[r2SCAN+rVV10] monoclinic CoFCl in P2_1/m, ultrathin sheet, 1-layer-thick film: formation enthalpy = -1.6 eV per atom
[optB88-vdW] PtSnTe in Pca21, (100) surface, 13.0 Å film (remark: doubtful: it includes the strain energy of another functional's geometry): E_surf = 1.0 J/m^2